Formula; Space group; System; Functional; Remark; Result
a-InZnO (In:Zn = 1:2); -; "Zn atom (neighbours O at 1.96, 1.98, 2.12 and 2.23 Å; H at 1.81 Å; nearest metal Zn at 2.68 Å; 1.81 Å from the defect) at an O vacancy with one H 4.2 Å away (charge -1; as H on metal; the missing O was bonded to 2 In and 2 Zn; the metals nearest to the vacant site are In at 1.6 Å, Zn at 2.0 Å, Zn at 2.5 Å, In at 3.1 Å and Zn at 3.3 Å)"; LAK ΔSCF on r2SCAN geometries; "not checked against measurements; a learned potential made the glass; it may ionize in a larger cell; metals trap two of the electrons, and in HSE06 such forms are almost never as stable as charge +1; without the cell's charged background, about 0.2 eV higher per unit of positive charge"; ΔBE(Zn 2p) relative to the Zn mean in the defect-free film -0.09 eV
O on N's site with added H near the interface of Si3N4 on the polar faces of GaN; -; 6.0 Å into the GaN from interface 2, the N face, (000-1), of GaN against Si3N4; HISS; "one site in one model; the same calculation in HSE06 missed its lab check"; +2/0 trap level above the GaN valence band edge 3.09 eV
amorphous In-Ga-Zn oxide (In:Ga:Zn = 10:1:1); -; "In atom (bonded to 6 O; 3.85 Å from the defect) at an O vacancy (charge +2; the missing O was bonded to 4 In; nearest metals In at 2.3 Å, In at 2.5 Å, In at 2.5 Å, In at 3.1 Å and In at 3.6 Å)"; HSE06 on r2SCAN geometries; "such values missed their lab check, which had only other elements; a learned potential made the glass"; ¹¹⁵In quadrupolar coupling constant C_Q 99 MHz
BN; F-43m; O on N's site next to Si on B's site, charge 0, Cs symmetry, atom: the defect's O, with 2 B and 1 Si as neighbours; RPBE at r2SCAN's lattice; -; Einstein wavenumber ν̃_E in the stiffest direction with the remaining atoms held fixed 853 cm⁻¹
organosilicate glass (SiCOH) with one methyl group to each Si (modelled as Si22C22O33H66); -; reaction Si-O + CH3OH → Si-OCH3 + H-O of one molecule with one Si-O bond, at one 1.64 Å bond picked for a low transition state, with the attacked Si bonded to 3 O and 1 C, and the leaving O to 2 Si at an angle of 127° to the bond, before the molecule comes; r2SCAN+rVV10; the glass is a bond-switching model; "net atomic charge on the attacked Si (Bader) 3.14 e; Bader charge on the leaving O atom -1.64 e"
an O vacancy near the interface of Al2O3 on In-terminated InAs(001); -; 1.8 Å into the amorphous Al2O3 from interface 2, the lower cation-terminated (001) face of InAs against Al2O3, at a site bonded to 3 Al; HISS; "one site in one model; one charge is only metastable; the defect moves or rebonds away from this site; not converged with the cell's size; a lower structure may be missing; the same calculation in HSE06 missed its lab check"; +2/0 trap level above the InAs valence band edge 2.91 eV
anatase (O2Ti); -; missing Ti atom, net magnetization 2 μB (q = 0), 1 μB (q = -1), metastable geometry for q = 0; HSE; "one charge is never the lowest (negative U); one vibration describes it poorly; the host also self-traps holes; from an extrapolated curve; such barriers missed their lab check, and real ones can be far lower"; "classical barrier for hole capture at charge state -1 (configuration-coordinate diagram) 0.02 eV; Marcus barrier height for hole trapping at the defect with charge -1 0.04 eV"
the reaction Ru(PhEt)(chd)* → Ru(cyclo[C(CH2CH2)CHCHCHCHCH])(chd)* + H* on Ru(10-15) precovered with 11.8 H per nm²; -; 1.69 nm² cell, PhEt: ethylbenzene, chd: 1,3-cyclohexadiene; rev-vdW-DF2; -; "breaking C-H bond distance at the TS 1.54 angstrom; imaginary frequency of the transition state (magnitude, rigid slab) 886 cm⁻¹; net adsorbate charge at the transition state from Bader analysis -0.63 e; ZPE(TS) − ZPE(reactant state) -0.14 eV"
zinc-blende GaAs; F-43m; Cu on Ga's site next to O on As's site, charge -1, C3v symmetry; PBEsol at r2SCAN's lattice; -; average distance between the defect O and its 3 neighbouring Ga atoms in a supercell of 64 lattice sites sampled at a single k-point 2.008 angstrom
the reaction SiH4* → SiH3* + H* on Si-terminated MnP-type RhSi(011) (axes b < a < c) precovered with 8.8 Cl per nm²; -; 1.58 nm² cell; harmonic transition-state theory on rev-vdW-DF2; "this method missed its lab check on clean surfaces' barriers; the saddle is mainly another motion than the bond's breaking"; "log10 k_fwd (s⁻¹) at 200 °C 7.4; log10 k_fwd (s⁻¹) at 300 °C 8.0; log10 k_fwd (s⁻¹) at 400 °C 8.3; log10 of the reverse rate coefficient in s⁻¹ per surface site at 300 °C, for unit coverages of the reacting species 0.8"
amorphous In-Zn oxide (In:Zn = 2:1); -; "O atom (bonded to 3 In; 3.44 Å from the defect) at an O vacancy (charge 0; the missing O was bonded to 3 In; nearest metals In at 1.7 Å, In at 2.1 Å, In at 3.4 Å, In at 3.6 Å and In at 3.8 Å)"; LAK on r2SCAN geometries; "such values missed their lab check; a learned potential made the glass; it may ionize in a larger cell"; ¹⁷O NMR quadrupolar coupling parameter C_Q 4.04 MHz
a-GaZnO (Ga:Zn = 1:5); -; "O atom (neighbours Zn at 1.79 Å (which has 3 O), Zn at 1.91 Å (4 O), Zn at 1.91 Å (4 O); 3.02 Å from the defect) at an O vacancy (charge 0; the missing O was bonded to 1 Ga and 2 Zn; nearest metals Ga at 1.5 Å, Zn at 1.5 Å, Zn at 2.2 Å, Zn at 3.2 Å and Zn at 3.6 Å)"; r2SCAN ΔSCF; "not checked against measurements; a learned potential made the glass"; ΔBE(O 1s) relative to the O mean in the defect-free film -0.46 eV